- Mn3IrSn (P213): r²SCAN heat of formation -0.19 eV per atom